Simulation summary

HSE06 on r2SCAN geometries run on a-In-Ga-O (cation ratio In:Ga = 2:1), O atom (bonded to 2 In and 1 Ga; 1.87 Å from the defect) at interstitial H (charge +1; as a hydroxyl; nearest metals In at 2.5 Å, In at 2.6 Å, Ga at 2.6 Å, In at 2.6 Å and In at 2.7 Å) (remark: such values missed their lab check; a learned potential made the glass) finished: ¹⁷O quadrupole coupling C_Q (eQV_zz/h) = -3.95 MHz
r2SCAN+rVV10 run on Ge(100)-(2×1):Cl with one Cl per dimer atom, etch step (*Ge)2(*GeCl)GeCl + Br2(g) → (*Ge)2GeBrCl + *GeBrCl (Br2 breaking the Ge-Ge dimer bond), in-plane cell area of 1.28 nm² finished: change in outward dipole moment per cell from the initial surface to the adsorbed products = 0.06 e Å
HSE06 ΔSCF on r2SCAN geometries run on amorphous InGaZnO₄ with a low mass density of 5.24 g cm⁻³, nearest metal to an H on metal at an O vacancy holding one H (charge +1) (remark: not checked against measurements; a learned potential made the glass; without the cell's charged background, about 0.2 eV higher per unit of positive charge; some sites aren't minima in HSE06; some sites include a lasting rearrangement of the glass) finished: mean Ga 2p core-level binding-energy shift over 13 Ga sites (relative to the Ga mean in the defect-free film) = 0.19 eV, lowest shift in Ga 2p core-electron binding energy (ΔCEBE) among 13 gallium sites, measured from the gallium mean in the defect-free film = -0.36 eV, shift in Ga 2p core-electron binding energy (ΔCEBE) from the Ga average of the film without defects, maximum of 13 gallium sites = 0.58 eV, mean Zn 2p core-level binding-energy shift over 7 Zn sites (relative to the Zn mean in the defect-free film) = 0.32 eV, lowest shift in Zn 2p core-electron binding energy (ΔCEBE) among 7 zinc sites, measured from the zinc mean in the defect-free film = -0.01 eV, shift in Zn 2p core-electron binding energy (ΔCEBE) from the Zn average of the film without defects, maximum of 7 zinc sites = 0.90 eV
ωB97X-D3(BJ) run on gaseous ZrF4(PH3)⁻, doublet, anion of: tetrafluoro(phosphine)zirconium finished: widest F–Zr–P angle = 147 degrees
DFT (r2SCAN) run on amorphous In-Ga-Zn-O (In:Ga:Zn = 1:4:1), O atom (bonded to 3 Ga; to 1 In and 3 Ga without the defect; 3.28 Å from the defect) at an O vacancy holding one H (charge -1; as H on metal; the missing O was bonded to 3 Ga; nearest metals Ga at 1.5 Å, Ga at 1.6 Å, Ga at 2.1 Å, Ga at 2.7 Å and Ga at 3.4 Å) (remark: such values missed their lab check; a learned potential made the glass; metals trap two of the electrons, and in HSE06 such forms are almost never as stable as charge +1) finished: ¹⁷O quadrupole coupling C_Q (eQV_zz/h) = 3.28 MHz, quadrupolar asymmetry parameter ηQ = 0.47
r2SCAN+rVV10 run on Mo(NMe2)4 adsorbed on amorphous SiO2 with 4.1 F per nm², molecularly adsorbed at 0.69 per nm² (remark: one small patch, and a learned potential made the glass; the surface is metastable, as it has a lower form; at best metastable, as a reacted form is lower in r2SCAN+rVV10) finished: minimum Mo-F distance between adsorbate Mo and surface F = 2.31 Å, minimum N-Si distance between adsorbate N and surface Si = 1.96 Å, largest Mo-N bond length change, adsorbed minus free molecule = 0.232 Å, largest C-N bond length change, adsorbed minus free molecule = 0.029 Å
rev-vdW-DF2 run on an antiparallel bilayer of boron phosphide on WS2 in AbA Ba stacking, sites lettered from the bottom, anions in capitals, strained to a common lattice (remark: not checked against measurements) finished: VBM energy with the top-side vacuum level set to zero = -5.300 eV, conduction band minimum relative to the top vacuum level = -4.359 eV
r2SCAN+rVV10 with PBEsol's Born charges and ε∞ run on anatase-phase TiO₂ in which 2 Al and 1 Mo replace Ti atoms in a cell of 16 formula units, lowest-energy configuration found, relaxed to zero stress, space group P4̄m2, parent anatase axes with a ≤ b, single domain at 0 K and constant strain (remark: this method missed its lab check) finished: ⟨εs⟩ = 37.8, εs along a = 44.0, static relative permittivity along the b axis = 44.0, static dielectric constant along c = 25.5
optB88-vdW//rev-vdW-DF2 run on reaction Mo((CH3)3CN)2(N(CH3)2)2* → Mo((CH3)3CN)(N(CH3)2)2* + (CH3)3CN* on Mo(110) (remark: this method puts whole depositions too far uphill) finished: energy of reaction with all species adsorbed separately = -1.67 eV
HSE06+D3(BJ) run on O dangling bond on an O with a single Al neighbor near the interface of amorphous Al₂O₃ on single-layer WSe₂, 1.0 angstroms inside the Al₂O₃ (amorphous) from interface 2 (remark: one site in one model; the defect moves or rebonds away from this site) finished: spin-only total magnetic moment of the supercell, charge state -1 = 0.00 μB, shortest bond distance from the O atom, to a neighbouring Al, charge state -1 = 1.738 Å, intrinsic atomic orbital charge, O atom, q = -1 = -0.99 e
transition-state theory on optB88-vdW//r2SCAN+rVV10 run on wurtzite-structure (B4) CoO(0001) with 5.7 bridging OH per nm², standing in for the native oxide of cobalt, reaction [C2H3O2]* + Hf(NMe2)4 → NMe2* + [C2H3O2]Hf(NMe2)3* (Hf(NMe2)4 = tetrakis(dimethylamido)hafnium) at a full inhibitor layer of acetic acid (bound by AcOH + OH* → C2H3O2* + H2O; 5.7 per nm²), less one molecule per cell,, surface cell area 1.40 nm², p = 10 Pa (remark: not checked against measurements; from a constrained structure, not a true saddle; other bonds change too; the top may be a constrained point on the way into the layer; this method nearly closes the oxide's gap; with estimated vibrations) finished: lg(k/s⁻¹) for the reaction starting from the adsorbed state, 250 °C = -15.5
rev-vdW-DF2 run on CH₃CH(CH₂)CH₃ transfer from Al(CH₃CH(CH₂)CH₃)3Cl* to Ir(CO)₃* forming Al(CH₃CH(CH₂)CH₃)2Cl* and Ir(CH₃CH(CH₂)CH₃)(CO)₃* on Al/Ir-terminated IrAl(110) (remark: the barrier may be far too high, as the path may not begin at the reactant's lowest pose; the path may not begin at the reactant's pose) finished: breaking Al-C bond distance at the TS = 2.30 Å, forming C-Ir bond distance at the TS = 2.65 Å, magnitude of the imaginary vibrational wavenumber at the saddle point, slab kept rigid = 366 cm-1, net adsorbate charge at the transition state from Bader analysis = -1.50 e, zero-point energy correction to the forward activation energy = -0.07 eV
r2SCAN+rVV10 run on CoCp(CO)2 adsorbed on TiN(111), with a full layer of O in the places of the next N, and H on one O in three, coverage 1.08 per nm², intact (remark: an idealized termination) finished: Bader charge on the adsorbate (net, positive for electron loss) = 0.06 e, Δφ upon adsorption = -0.51 eV
DFT-PBEsol run on Ba-doped SrTiO₃ perovskite (3 Ba replacing Sr per 4 f.u.), lowest arrangement found, (001) film at +3% biaxial strain, space group Pmm2, pseudocubic axes a ≤ b (remark: not checked against measurements; for one orientation of the dopants; the cell is polar, so this may be a frozen ferroelectric's response; omits the quantum motion that keeps real SrTiO3 non-polar; includes local shifts around the defects) finished: formal-charge ionic polarization = 32.7 μC cm⁻²
r2SCAN+rVV10 run on free-standing HfO₂ slab (parent phase: polar orthorhombic Pca21, orientation: (001), cation layers: 6), polar c axis, +3% in-plane biaxial strain, 1 OH⁻ on the P+ face and 1 H⁺ on the P− face per 28 Å² (remark: not checked against measurements; sensitive to the arrangement of H; the k-mesh can miss a band edge) finished: ionization energy I at the face with positive polarization charge = 6.83 eV, ionisation energy I of the surface with negative bound charge = 6.29 eV, χ (P⁺ surface) = 2.83 eV, depth of the conduction band minimum below the vacuum level of the negative polar face = 2.29 eV, calculated bandgap energy (counting any surface states) = 4.00 eV
rev-vdW-DF2 run on clean GaN(0001)-2×2 with Ga adatoms, band of the Ga-O stretch of OH bonded to Ga (one mode per cell) at the reacting site after the step H2O(g) → OH* + H* (at an adatom and the nearest rest atom (bare Ga and bare Ga)), simulation cell of 1.0 nm² (remark: not checked against measurements; the product may have lower forms) finished: absolute IR intensity A per cell (E-field perpendicular to the surface) = 8.1 km/mol